Computed values

WSSe (P3m1, No. 156), $\mathrm{P_{Se}}$ defect (site 2 of 4), 1/12 substitution; PBE (remark: doubtful); net magnetic moment of the simulation cell (spin only): 0.000 Bohr magnetons; maximum local spin moment: 0.000 Bohr magnetons
MgS (P63mc), neutral Mg vacancy (site 2 of 4), 48-atom cell; revPBE; net magnetic moment of the simulation cell (spin only): 1.996 Bohr magnetons; maximum local spin moment: 0.297 Bohr magnetons
Sc$_2$Ge$_2$Te$_5$ (P$\bar{3}$m1, No. 164), neutral $\mathrm{Va_{Sc}}$ defect, 36 atoms per supercell; LDA (remark: doubtful: the moment doesn't fit the electron count, so bands are partly filled on this k-mesh); net magnetic moment of the simulation cell (spin only): 0.691 Bohr magnetons; maximum local spin moment: 0.158 Bohr magnetons
YVO4 (I41/amd), neutral V vacancy, 36-atom cell; PBEsol; net magnetic moment of the simulation cell (spin only): 1 Bohr magnetons; maximum local spin moment: 0.291 Bohr magnetons
GaAl5N6 (P31m), C substituting for N (site 2 of 3), 1 in 18; PBEsol; net magnetic moment of the simulation cell (spin only): 0.999 Bohr magnetons; maximum local spin moment: 0.266 Bohr magnetons
Al4Se3S (P3m1), Sn substituting for Al (site 2 of 4), 1 in 16; PBE+D3(BJ) (remark: doubtful); net magnetic moment of the simulation cell (spin only): 0.109 Bohr magnetons; maximum local spin moment: 0.005 Bohr magnetons
layered Li2MnO3 (C2/m), neutral Li vacancy (site 3 of 3), 36-atom cell; BLYP (remark: doubtful); net magnetic moment of the simulation cell (spin only): 0.385 Bohr magnetons; maximum local spin moment: 2.247 Bohr magnetons
ScBi$_2$AlO$_6$ (R3, No. 146), $\mathrm{Sn_{Bi}}$ defect (site 1 of 2), 1/6 substitution; LDA (remark: doubtful); net magnetic moment of the simulation cell (spin only): 0.120 Bohr magnetons; maximum local spin moment: 0.044 Bohr magnetons
rutile-type SiO$_2$, neutral $\mathrm{Va_{Si}}$ defect, 48 atoms per supercell; PBEsol (remark: doubtful: the moment doesn't fit the electron count, so bands are partly filled on this k-mesh); net magnetic moment of the simulation cell (spin only): 2.919 Bohr magnetons; maximum local spin moment: 0.321 Bohr magnetons
Hf2TiS6 (C2/m), neutral Hf vacancy, 27-atom cell; rev-vdW-DF2 (remark: doubtful: the moment doesn't fit the electron count, so bands are partly filled on this k-mesh); net magnetic moment of the simulation cell (spin only): 0.649 Bohr magnetons; maximum local spin moment: 0.121 Bohr magnetons
PtPdSe$_4$ (P2$_1$/c, No. 14), $\mathrm{I_{Se}}$ defect (site 2 of 2), 1/16 substitution; rev-vdW-DF2 (remark: doubtful: the moment doesn't fit the electron count, so bands are partly filled on this k-mesh); net magnetic moment of the simulation cell (spin only): 0.895 Bohr magnetons; maximum local spin moment: 0.253 Bohr magnetons
ordered Ge$_{1.5}$Si$_{1.5}$N$_4$ (P$\bar{6}$, No. 174), $\mathrm{Sb_{Si}}$ defect, 1/6 substitution; PBEsol (remark: doubtful); net magnetic moment of the simulation cell (spin only): 0.500 Bohr magnetons; maximum local spin moment: 0.081 Bohr magnetons
NaLuO$_2$ (I4$_1$/amd, No. 141), $\mathrm{Pb_{Na}}$ defect, 1/8 substitution; PBE; net magnetic moment of the simulation cell (spin only): 0.997 Bohr magnetons; maximum local spin moment: 0.261 Bohr magnetons
KTaO$_3$ (Pm$\bar{3}$m, No. 221), $\mathrm{Pb_{K}}$ defect, Pb doping level: 25%; PBE (remark: doubtful); net magnetic moment of the simulation cell (spin only): 0.261 Bohr magnetons; maximum local spin moment: 0.053 Bohr magnetons
Ba$_2$PCl (R$\bar{3}$m, No. 166), $\mathrm{O_{Cl}}$ defect, O doping level: 14.3%; PBEsol; net magnetic moment of the simulation cell (spin only): 1 Bohr magnetons; maximum local spin moment: 0.057 Bohr magnetons
LuScSi$_2$O$_7$ (C2, No. 5), neutral $\mathrm{Lu_{i}}$ defect, 33 atoms per supercell; PBE; net magnetic moment of the simulation cell (spin only): 1 Bohr magnetons; maximum local spin moment: 0.144 Bohr magnetons